Computed values

With PBE, we obtain for Sr3CaO4 (Pm-3m) (remark: doubtful: it includes the strain energy of another functional's geometry) a formation energy referenced to the Fm-3m phases of SrO and CaO of 33.48 meV atom⁻¹.